Computed values

LaBi2 (#64) was studied in LAK, where its formation energy per atom equals -0.71 eV/atom.